Relaxed structures from a DFT study of interstitial O near the interface of amorphous Al2O3 on amorphous In3GaZn2O8

They can include metastable forms and reference structures, such as a clean host or a free molecule. Learned potentials proposed many of the starting structures, and made any amorphous part.

A periodic cell (Al52Ga10In30O159Zn20), relaxed in r2SCAN:
271
Lattice="11 0 0 0 11 0 0 0 26.1985" pbc="T T T"
O 7.548 9.479 0.245
O 0.342 10.073 0.211
In 8.247 3.527 0.398
In 2.559 3.75 0.64
O 5.548 7.165 0.616
Zn 6.943 0.241 0.817
Zn 3.602 0.341 0.771
O 9.224 5.192 1.018
Ga 5.736 5.277 1.048
O 5.98 3.201 1.149
In 3.473 7.459 1.106
In 9.402 9.113 1.084
O 1.322 7.737 1.16
O 3.857 5.223 1.416
In 0.091 6.036 1.42
Zn 0.05 2.429 1.627
O 9.182 2.247 1.715
O 3.275 9.678 1.74
O 3.293 2.039 1.908
Zn 1.34 9.718 1.964
O 1.04 3.988 2.268
O 5.852 0.115 2.43
O 9.445 7.499 2.415
O 0.863 0.798 2.564
O 8.853 10.524 2.575
Zn 8.457 5.734 2.727
In 5.337 2.125 2.789
O 6.524 5.64 2.759
O 3.933 7.265 3.171
Zn 4.123 5.187 3.421
Ga 10.327 0.101 3.507
Ga 2.341 1.55 3.471
Zn 8.867 2.728 3.541
O 0.566 6.518 3.62
O 0.243 9.446 3.638
In 4.278 9.458 3.576
O 7.159 1.97 3.946
O 9.435 4.506 4.021
Ga 10.188 7.739 4.129
O 4.709 3.522 4.197
O 6.148 8.926 4.213
In 7.262 10.703 4.155
O 3.541 0.373 4.275
In 0.644 4.441 4.316
Zn 2.309 7.125 4.298
O 10.034 1.498 4.617
In 6.41 6.889 4.582
O 2.656 5.29 4.826
O 1.762 2.583 4.884
O 8.535 7.13 5.018
O 2.937 8.722 5.229
Zn 1.171 9.496 5.387
In 6.303 2.881 5.632
O 8.827 10.159 5.59
O 6.843 4.998 5.688
O 10.836 8.103 5.91
Zn 4.3 0.507 6.047
O 6.333 0.494 5.987
In 8.953 4.984 6.072
In 3.123 3.9 6.21
O 0.108 4.849 6.306
O 5.146 6.933 6.278
In 9.147 1.038 6.488
Zn 1.16 1.596 6.516
O 4.5 2.381 6.61
O 8.117 2.95 6.757
In 8.864 8.403 6.86
O 1.154 10.662 6.875
Zn 0.377 6.568 7.073
In 3.873 8.259 7.132
Zn 5.853 5.479 7.326
O 10.597 2.011 7.504
O 4.282 10.308 7.611
O 2.107 2.834 7.738
O 9.35 6.419 7.666
O 1.768 7.757 7.875
O 7.146 8.74 7.992
In 6.42 10.763 8.003
O 4.158 4.717 8.077
Ga 0.907 9.466 8.223
O 8.352 0.55 8.404
In 3.981 2.535 8.697
O 10.158 9.146 8.813
O 5.94 1.715 8.911
In 7.778 2.771 8.866
O 6.82 4.819 8.92
In 0.356 3.002 9.112
O 4.346 8.039 9.244
Zn 8.628 5.594 9.27
O 9.432 3.848 9.739
Zn 2.257 7.49 9.82
O 1.791 9.636 9.845
In 6.535 8.172 9.918
In 3.925 10.113 9.862
O 3.222 1.079 10
In 4.814 5.184 10.056
In 9.239 0.063 10.207
O 6.049 10.22 10.193
O 10.834 1.321 10.383
O 1.798 3.717 10.401
O 8.485 7.207 10.416
Ga 10.146 8.048 10.366
O 0.508 6.885 10.638
Zn 1.464 0.408 10.675
O 4.609 3.232 10.71
Zn 5.948 1.64 10.918
O 7.944 1.668 10.903
O 3.177 6.288 11.048
O 5.984 6.502 11.142
Ga 2.976 2.712 11.554
O 9.823 9.498 11.558
In 9.193 2.969 11.909
In 1.409 5.282 11.855
O 3.698 9.521 11.994
Zn 7.846 6.408 12.132
O 2.087 1.248 12.324
In 4.448 7.465 12.281
O 10.823 4.001 12.5
O 7.81 4.534 12.499
O 6.217 8.579 12.627
O 5.27 1.225 12.672
Zn 5.483 10.349 12.741
O 2.877 4.053 12.819
O 10.015 1.406 13.333
Ga 9.896 8.948 13.345
O 8.652 7.548 13.549
Ga 0.841 1.398 13.627
In 2.429 9.446 13.638
O 0.603 8.319 13.705
O 3.385 7.533 14.004
O 1.014 5.587 14.135
Ga 5.857 2.051 14.18
O 5.56 3.885 14.199
Al 0.056 4.146 14.225
Al 7.339 4.296 14.188
O 7.657 2.486 14.403
Zn 3.718 4.428 14.41
In 7.04 8.508 14.538
O 1.281 10.897 14.588
O 9.271 4.953 14.716
O 6.323 10.456 14.657
O 1.079 2.808 14.764
O 9.375 9.932 14.852
Al 0.761 7.066 14.97
In 9.141 1.173 15.242
O 7.121 5.742 15.317
O 9.739 3.712 15.421
O 3.087 9.405 15.714
O 5.261 1.579 15.924
O 4.001 5.785 15.898
O 10.253 7.299 15.875
Al 3.62 7.657 15.855
O 5.576 7.713 15.944
Al 8.755 6.306 16.014
Al 6.143 0.069 16.278
O 3.036 3.544 16.313
O 1.919 6.943 16.269
Al 9.796 8.979 16.312
Al 1.839 10.526 16.274
Al 5.69 5.856 16.414
Al 1.291 2.625 16.558
O 8.111 8.208 16.576
Al 2.365 5.224 16.711
O 7.841 0.373 16.782
O 10.486 1.982 16.827
O 2.154 1.131 16.878
Al 4.551 2.863 16.965
O 0.301 9.746 16.953
O 0.705 4.332 17.056
O 5.729 4.183 17.218
Al 9.804 3.62 17.321
O 8.845 5.2 17.421
O 5.521 9.855 17.395
Al 6.51 8.255 17.484
O 8.056 2.884 17.79
O 3.878 7.766 17.884
O 6.574 6.419 17.962
Al 7.279 4.454 18.073
O 2.605 10.253 18.241
Al 7.923 1.239 18.336
Al 4.107 9.42 18.355
O 4.231 2.035 18.466
O 2.568 5.331 18.466
Al 2.567 1.135 18.721
Al 0.843 9.636 18.682
O 1.459 2.592 18.781
Al 2.714 6.99 18.961
O 10.2 3.533 19.142
Al 1.11 4.398 19.064
O 6.479 0.622 19.167
O 1.328 8.022 19.184
O 6.841 8.568 19.227
O 10.143 9.115 19.266
O 9.319 0.903 19.368
O 0.035 5.781 19.439
O 0.789 0.233 19.542
Al 10.881 1.875 19.465
Al 7.204 6.823 19.68
O 7.499 4.766 19.835
Al 10.656 7.461 19.908
Al 5.086 1.57 19.977
Al 9.435 5.054 19.951
O 8.916 6.828 20.023
O 4.542 9.391 20.146
Al 6.382 10.02 20.285
Al 9.47 10.378 20.263
O 3.353 0.909 20.413
O 3.424 6.818 20.566
O 1.82 4.344 20.897
O 5.925 6.421 20.864
O 5.917 2.866 20.968
O 7.966 10.233 21.076
O 0.423 1.937 21.235
Al 6.126 4.666 21.309
Al 4.821 7.794 21.311
Al 0.94 0.228 21.443
O 5.571 0.396 21.392
O 2.062 9.856 21.543
Al 3.785 10.505 21.489
O 9.825 4.654 21.632
Al 2.928 5.522 21.643
O 0.131 7.455 21.627
O 10.405 10.429 21.734
O 6.164 8.807 21.978
Al 1.347 3.119 22.074
O 4.349 4.597 22.201
Al 6.498 1.709 22.305
Al 1.684 8.184 22.387
Al 0.097 5.78 22.526
O 3.61 8.314 22.588
O 8.159 2.303 22.695
Al 7.546 9.596 22.664
O 7.169 4.871 22.822
O 1.874 6.331 22.808
O 2.741 2.432 22.994
Al 8.804 4.102 22.974
O 0.623 4.063 23.332
O 3.967 10.938 23.298
O 0.991 0.447 23.428
Al 10.441 10.024 23.431
Al 4.122 3.416 23.506
O 8.967 8.92 23.48
O 7.019 0.1 23.58
O 5.569 2.404 23.686
O 9.803 5.904 23.772
Al 2.628 0.879 23.874
O 0.73 8.828 23.864
O 4.978 6.451 24.067
Al 6.524 5.771 24.229
Al 4.112 7.918 24.215
Al 8.517 1.501 24.265
Al 9.221 7.394 24.422
Al 5.394 10.811 24.355
O 9.816 0.333 24.578
O 9.324 3.372 24.605
O 7.523 7.124 24.842
O 5.353 9.107 24.825
Al 0.053 3.861 24.965
O 3.984 3.398 25.291
Al 0.515 0.617 25.369
O 2.788 8.046 25.352
O 2.333 0.624 25.553
Al 5.664 2.596 25.591
O 6.565 4.612 25.569
Al 0.994 8.415 25.627
O 7.44 1.792 25.659
O 5.169 0.773 25.834
O 10.238 7.774 25.806
Al 6.519 8.218 25.829
O 0.447 2.343 25.865
O 0.999 4.966 25.968

A periodic cell (Al52Ga10In30O159Zn20), relaxed in r2SCAN:
271
Lattice="11 0 0 0 11 0 0 0 26.1985" pbc="T T T"
O 7.543 9.486 0.24
O 0.333 10.077 0.206
In 8.245 3.533 0.389
In 2.556 3.75 0.636
O 5.545 7.174 0.624
Zn 6.936 0.247 0.806
Zn 3.599 0.34 0.766
O 9.223 5.195 1.014
Ga 5.731 5.282 1.045
O 5.975 3.202 1.144
In 3.466 7.46 1.101
In 9.395 9.111 1.077
O 1.312 7.74 1.156
O 3.853 5.223 1.413
In 0.089 6.035 1.415
Zn 0.044 2.43 1.618
O 9.176 2.25 1.709
O 3.27 9.677 1.736
O 3.288 2.036 1.908
Zn 1.334 9.719 1.958
O 1.036 3.987 2.263
O 5.847 0.117 2.423
O 9.438 7.502 2.415
O 0.855 0.8 2.557
O 8.85 10.522 2.573
Zn 8.456 5.734 2.721
In 5.336 2.127 2.783
O 6.521 5.637 2.756
O 3.921 7.26 3.167
Zn 4.115 5.181 3.417
Ga 10.325 0.101 3.501
Ga 2.335 1.545 3.469
Zn 8.859 2.725 3.536
O 0.558 6.515 3.619
O 0.242 9.446 3.638
In 4.269 9.448 3.575
O 7.155 1.964 3.947
O 9.43 4.502 4.016
Ga 10.182 7.74 4.13
In 7.255 10.695 4.145
O 4.703 3.517 4.196
O 6.144 8.916 4.199
O 3.516 0.353 4.276
In 0.636 4.436 4.311
Zn 2.3 7.119 4.295
O 10.03 1.494 4.615
In 6.408 6.882 4.576
O 2.648 5.285 4.822
O 1.753 2.576 4.885
O 8.531 7.125 5.021
O 2.938 8.705 5.236
Zn 1.176 9.492 5.38
In 6.293 2.865 5.635
O 8.812 10.149 5.592
O 6.838 4.984 5.681
O 10.834 8.101 5.912
Zn 4.28 0.487 6.044
O 6.309 0.476 5.973
In 8.945 4.98 6.066
In 3.113 3.893 6.205
O 0.099 4.837 6.305
O 5.16 6.933 6.285
In 9.143 1.032 6.48
Zn 1.158 1.59 6.525
O 4.479 2.364 6.599
O 8.115 2.938 6.756
In 8.857 8.398 6.866
O 1.178 10.653 6.873
Zn 0.372 6.56 7.068
In 3.87 8.238 7.141
Zn 5.858 5.47 7.321
O 10.598 1.958 7.538
O 4.274 10.287 7.615
O 2.093 2.844 7.744
O 9.348 6.413 7.664
O 1.772 7.742 7.882
O 7.149 8.73 8.03
In 6.409 10.741 7.986
O 4.158 4.707 8.065
Ga 0.913 9.454 8.214
O 8.337 0.527 8.383
In 3.976 2.521 8.687
O 10.159 9.137 8.797
O 5.93 1.691 8.881
In 7.768 2.757 8.867
O 6.819 4.8 8.913
In 0.346 2.999 9.123
Zn 8.627 5.578 9.263
O 4.349 8.025 9.263
O 9.423 3.835 9.746
Zn 2.258 7.47 9.833
O 1.774 9.632 9.848
In 3.906 10.1 9.861
O 3.197 1.069 9.985
In 4.81 5.167 10.042
In 6.536 8.172 9.964
In 9.248 0.044 10.165
O 6.028 10.233 10.214
Ga 10.152 8.029 10.346
O 10.809 1.333 10.42
O 1.79 3.687 10.431
O 8.489 7.19 10.413
O 0.51 6.867 10.634
Zn 1.441 0.407 10.678
O 4.627 3.211 10.694
Zn 5.939 1.525 10.883
O 7.93 1.649 10.869
O 3.178 6.254 11.056
O 5.999 6.448 11.15
Ga 3.013 2.678 11.55
O 9.845 9.493 11.527
In 9.198 2.889 11.94
In 1.402 5.247 11.867
O 3.695 9.465 11.978
Zn 7.876 6.392 12.133
O 2.085 1.244 12.322
In 4.464 7.428 12.283
O 10.755 4.031 12.54
O 5.043 1.144 12.573
O 7.927 4.548 12.649
O 6.263 8.527 12.608
Zn 5.475 10.282 12.734
O 2.901 4.01 12.841
Ga 9.931 8.941 13.306
O 10.061 1.38 13.353
O 8.706 7.543 13.51
Ga 0.878 1.446 13.641
In 2.459 9.459 13.643
O 0.633 8.356 13.728
O 7.473 1.81 13.81
O 0.994 5.642 14.048
O 3.419 7.525 14.011
Ga 5.626 1.964 14.077
O 5.58 3.811 14.212
Al 7.289 4.301 14.241
Al 0 4.227 14.263
Zn 3.729 4.47 14.411
In 7.119 8.486 14.551
O 6.212 10.356 14.643
O 1.32 10.933 14.595
O 8.025 2.769 14.827
O 0.982 2.868 14.792
O 9.406 9.893 14.831
Al 0.781 7.08 14.961
In 9.278 1.026 15.275
O 9.691 4.529 15.405
O 7.292 5.687 15.38
O 3.093 9.392 15.711
O 5.233 1.565 15.877
O 4.063 5.774 15.898
O 10.248 7.269 15.878
Al 3.659 7.648 15.853
O 5.634 7.681 15.939
Al 8.974 6.03 16.061
Al 6.137 0.052 16.234
O 1.948 6.911 16.243
O 3.051 3.544 16.287
Al 9.786 8.95 16.323
Al 1.857 10.525 16.279
Al 5.761 5.875 16.442
Al 1.285 2.648 16.572
O 8.102 8.4 16.618
O 7.821 0.411 16.734
Al 2.404 5.217 16.726
O 10.461 2.058 16.767
O 2.136 1.143 16.865
Al 4.571 2.869 16.944
O 0.297 9.748 16.935
O 0.737 4.35 17.073
O 5.751 4.189 17.221
Al 9.813 3.683 17.256
O 5.518 9.864 17.39
Al 6.547 8.291 17.493
O 8.873 5.247 17.66
O 8.067 2.916 17.784
O 3.877 7.769 17.868
O 6.587 6.44 17.987
Al 7.27 4.451 18.14
O 2.607 10.262 18.214
Al 7.924 1.26 18.3
Al 4.109 9.423 18.346
O 4.242 2.038 18.438
O 2.593 5.332 18.475
Al 2.571 1.143 18.706
Al 0.84 9.648 18.672
O 1.469 2.596 18.762
Al 2.716 6.998 18.958
O 10.229 3.542 19.118
Al 1.111 4.406 19.062
O 6.491 0.646 19.154
O 1.333 8.038 19.168
O 6.834 8.589 19.245
O 9.327 0.908 19.326
O 10.146 9.128 19.259
O 0.057 5.806 19.438
O 0.796 0.244 19.527
Al 10.884 1.891 19.457
Al 7.205 6.85 19.703
O 7.47 4.771 19.886
Al 9.437 5.076 19.887
Al 10.655 7.479 19.908
Al 5.091 1.587 19.961
O 8.917 6.848 20.036
O 4.532 9.406 20.139
Al 9.464 10.393 20.247
Al 6.38 10.044 20.282
O 3.357 0.927 20.392
O 3.42 6.835 20.564
O 1.827 4.346 20.889
O 5.92 6.447 20.882
O 5.898 2.88 20.966
O 7.965 10.258 21.072
O 0.426 1.945 21.223
Al 6.125 4.684 21.315
Al 4.814 7.816 21.311
Al 0.939 0.237 21.431
O 5.567 0.412 21.377
O 2.068 9.872 21.537
Al 3.786 10.531 21.475
O 9.821 4.674 21.592
Al 2.925 5.533 21.637
O 0.131 7.482 21.623
O 10.404 10.441 21.719
O 6.152 8.837 21.979
Al 1.344 3.128 22.066
O 4.345 4.615 22.204
Al 6.493 1.727 22.297
Al 1.684 8.194 22.385
Al 0.084 5.791 22.497
O 3.602 8.314 22.593
O 8.156 2.318 22.68
Al 7.543 9.615 22.657
O 7.165 4.882 22.827
O 1.861 6.335 22.796
O 2.737 2.442 22.991
Al 8.81 4.128 22.951
O 0.606 4.069 23.317
O 3.966 10.952 23.287
O 0.988 0.457 23.418
Al 10.437 10.034 23.417
Al 4.117 3.428 23.503
O 8.963 8.931 23.468
O 7.013 0.114 23.573
O 5.566 2.417 23.682
O 9.786 5.913 23.744
Al 2.625 0.887 23.867
O 0.728 8.842 23.859
O 4.972 6.455 24.088
Al 6.521 5.778 24.232
Al 4.106 7.921 24.218
Al 8.517 1.521 24.252
Al 5.39 10.817 24.346
Al 9.213 7.402 24.407
O 9.811 0.344 24.565
O 9.319 3.383 24.593
O 7.519 7.135 24.839
O 5.343 9.115 24.826
Al 0.05 3.862 24.953
O 3.979 3.401 25.289
Al 0.509 0.619 25.359
O 2.778 8.049 25.351
O 2.329 0.623 25.546
O 7.438 1.801 25.649
Al 5.66 2.599 25.585
O 6.565 4.622 25.575
Al 0.985 8.42 25.62
O 5.165 0.778 25.828
O 10.232 7.776 25.794
Al 6.511 8.225 25.828
O 0.442 2.345 25.857
O 0.995 4.965 25.961

A periodic cell (Al52Ga10In30O159Zn20), relaxed in r2SCAN:
271
Lattice="11 0 0 0 11 0 0 0 26.1985" pbc="T T T"
O 7.543 9.477 0.248
O 0.331 10.065 0.211
In 8.237 3.522 0.403
In 2.554 3.749 0.642
O 5.544 7.167 0.632
Zn 6.945 0.241 0.818
Zn 3.604 0.338 0.779
O 9.224 5.184 1.014
Ga 5.73 5.275 1.052
In 3.469 7.458 1.109
In 9.396 9.106 1.083
O 5.977 3.191 1.156
O 1.316 7.732 1.163
O 3.853 5.221 1.419
In 0.089 6.03 1.423
Zn 0.046 2.429 1.625
O 9.179 2.242 1.715
O 3.272 9.675 1.743
O 3.292 2.041 1.909
Zn 1.337 9.716 1.959
O 1.036 3.987 2.269
O 5.85 0.112 2.431
O 9.442 7.493 2.415
O 0.862 0.795 2.556
O 8.85 10.523 2.57
Zn 8.457 5.73 2.721
In 5.33 2.121 2.797
O 6.524 5.633 2.76
O 3.938 7.264 3.172
Zn 4.122 5.19 3.42
Ga 10.325 0.1 3.5
Ga 2.337 1.546 3.464
Zn 8.867 2.734 3.538
O 0.569 6.519 3.622
O 0.24 9.444 3.631
In 4.285 9.463 3.572
O 7.16 1.972 3.941
O 9.439 4.51 4.018
Ga 10.189 7.739 4.127
In 7.264 10.703 4.15
O 4.707 3.527 4.205
O 6.153 8.925 4.21
O 3.55 0.382 4.269
In 0.647 4.443 4.318
Zn 2.313 7.129 4.296
O 10.043 1.503 4.605
In 6.412 6.89 4.574
O 2.656 5.296 4.828
O 1.766 2.586 4.873
O 8.536 7.133 5.017
O 2.947 8.729 5.22
Zn 1.176 9.494 5.373
In 6.314 2.884 5.629
O 8.836 10.162 5.576
O 6.847 5.001 5.684
O 10.84 8.107 5.905
Zn 4.305 0.515 6.044
O 6.338 0.491 5.98
In 8.957 4.997 6.067
In 3.147 3.89 6.187
O 0.108 4.851 6.31
O 5.159 6.944 6.278
In 9.158 1.044 6.471
Zn 1.167 1.594 6.499
O 4.52 2.383 6.616
O 8.133 2.955 6.742
In 8.866 8.413 6.851
O 1.175 10.665 6.856
Zn 0.388 6.575 7.067
In 3.888 8.274 7.123
Zn 5.857 5.484 7.319
O 10.614 1.984 7.511
O 4.287 10.318 7.609
O 2.121 2.83 7.709
O 9.361 6.436 7.66
O 1.787 7.776 7.854
O 7.166 8.748 8.015
In 6.421 10.766 7.998
O 4.172 4.721 8.079
Ga 0.925 9.48 8.21
O 8.352 0.552 8.374
In 3.981 2.557 8.706
In 7.777 2.763 8.845
O 10.169 9.171 8.8
O 5.938 1.718 8.907
O 6.832 4.819 8.911
In 0.386 3.012 9.093
Zn 8.64 5.592 9.249
O 4.366 8.061 9.244
O 9.443 3.839 9.689
Zn 2.307 7.52 9.79
O 1.805 9.661 9.832
In 6.564 8.187 9.949
In 3.94 10.128 9.864
O 3.242 1.092 10.01
In 4.856 5.181 10.053
In 9.271 0.048 10.153
O 6.058 10.234 10.202
O 1.901 3.725 10.322
Ga 10.16 8.047 10.337
O 10.841 1.338 10.376
O 8.511 7.188 10.418
O 0.544 6.904 10.566
Zn 1.48 0.433 10.671
O 4.651 3.237 10.734
Zn 5.962 1.627 10.922
O 7.953 1.634 10.87
O 3.222 6.307 11.021
O 6.016 6.497 11.155
O 9.846 9.499 11.53
Ga 3.006 2.732 11.558
In 1.452 5.306 11.748
In 9.235 2.925 11.829
O 3.701 9.527 12.002
Zn 7.877 6.332 12.125
O 2.09 1.286 12.323
O 10.938 3.901 12.291
In 4.471 7.479 12.277
O 7.797 4.445 12.477
O 6.24 8.59 12.623
O 5.24 1.219 12.675
O 2.877 4.082 12.826
Zn 5.496 10.347 12.753
O 10.003 1.373 13.303
Ga 9.896 8.944 13.311
O 8.675 7.535 13.488
Ga 0.822 1.432 13.601
In 2.448 9.469 13.658
O 0.606 8.407 13.756
O 0.84 5.719 13.869
Al 0.026 4.212 14.008
O 3.413 7.529 14.002
Ga 5.799 2.014 14.206
Al 7.405 4.17 14.207
O 5.599 3.877 14.254
O 9.283 4.269 14.392
Zn 3.764 4.467 14.386
O 7.596 2.353 14.452
In 7.106 8.495 14.531
O 1.329 10.971 14.6
O 0.948 2.907 14.712
O 6.318 10.418 14.676
O 9.326 9.889 14.844
Al 0.733 7.064 14.928
In 9.108 1.098 15.203
O 7.343 5.575 15.45
O 9.832 4.705 15.687
O 3.047 9.369 15.734
Al 3.63 7.611 15.847
O 5.207 1.528 15.943
O 4.056 5.754 15.914
O 10.267 7.308 15.906
O 5.651 7.638 15.912
O 1.923 6.824 16.179
Al 6.138 0.04 16.294
O 3.022 3.513 16.26
Al 8.85 6.261 16.29
Al 9.789 8.978 16.327
Al 1.829 10.543 16.293
Al 5.768 5.789 16.394
Al 1.21 2.649 16.472
O 10.378 2.099 16.655
Al 2.407 5.173 16.746
O 8.143 8.168 16.655
O 7.834 0.344 16.8
O 2.035 1.168 16.913
Al 4.522 2.837 16.97
O 0.278 9.774 16.956
O 0.747 4.286 17.159
O 5.708 4.142 17.259
Al 9.784 3.646 17.373
O 5.508 9.805 17.384
Al 6.508 8.217 17.495
O 8.039 2.901 17.782
O 8.867 5.248 17.796
O 3.845 7.754 17.855
O 6.557 6.385 17.99
Al 7.223 4.433 18.173
O 2.59 10.275 18.223
Al 7.916 1.242 18.334
Al 4.081 9.408 18.343
O 4.189 2.02 18.472
O 2.602 5.313 18.494
Al 0.825 9.641 18.689
Al 2.526 1.147 18.751
O 1.443 2.573 18.922
Al 2.708 6.979 18.974
Al 1.126 4.378 19.099
O 6.459 0.628 19.152
O 10.183 3.497 19.178
O 1.322 8.021 19.159
O 6.815 8.549 19.238
O 10.134 9.106 19.269
O 9.317 0.902 19.364
O 0.051 5.778 19.452
O 0.768 0.214 19.589
Al 10.872 1.879 19.571
Al 7.187 6.82 19.726
O 7.433 4.749 19.92
Al 9.415 5.067 19.892
Al 10.649 7.455 19.919
Al 5.058 1.56 19.985
O 8.901 6.838 20.063
O 4.515 9.382 20.136
Al 6.365 10.013 20.283
Al 9.469 10.373 20.267
O 3.333 0.898 20.433
O 3.399 6.825 20.583
O 1.813 4.348 20.933
O 5.896 6.426 20.897
O 5.875 2.852 20.985
O 7.955 10.229 21.065
O 0.393 1.913 21.32
Al 6.103 4.66 21.335
Al 4.801 7.799 21.318
O 5.558 0.38 21.385
Al 0.929 0.204 21.487
Al 3.775 10.496 21.498
O 9.808 4.667 21.604
O 0.134 7.456 21.628
O 2.055 9.838 21.561
Al 2.918 5.528 21.672
O 10.386 10.412 21.753
O 6.147 8.816 21.971
Al 1.342 3.115 22.1
O 4.336 4.598 22.224
Al 6.485 1.697 22.311
Al 1.675 8.175 22.405
Al 0.079 5.772 22.51
O 3.605 8.307 22.604
O 8.147 2.303 22.686
Al 7.534 9.598 22.658
O 7.152 4.866 22.841
O 1.858 6.331 22.831
O 2.731 2.426 23.019
Al 8.797 4.115 22.956
O 0.602 4.067 23.337
O 3.962 10.933 23.307
Al 10.416 10.008 23.45
O 0.994 0.418 23.454
Al 4.115 3.409 23.52
O 8.943 8.911 23.487
O 7.003 0.098 23.57
O 5.56 2.396 23.696
O 9.783 5.896 23.761
Al 2.627 0.871 23.895
O 0.709 8.813 23.874
O 4.964 6.442 24.098
Al 6.513 5.766 24.243
Al 4.106 7.914 24.229
Al 8.524 1.525 24.263
Al 9.208 7.382 24.425
Al 5.391 10.806 24.36
O 9.804 0.333 24.581
O 9.31 3.368 24.597
O 5.35 9.102 24.831
O 7.514 7.115 24.855
Al 0.037 3.861 24.968
O 3.982 3.392 25.304
Al 0.506 0.611 25.371
O 2.779 8.051 25.359
O 2.326 0.628 25.573
Al 5.66 2.587 25.599
O 6.559 4.609 25.584
Al 0.983 8.405 25.631
O 7.437 1.789 25.657
O 5.167 0.765 25.841
O 10.228 7.762 25.809
Al 6.513 8.215 25.838
O 0.43 2.339 25.862
O 0.993 4.961 25.97
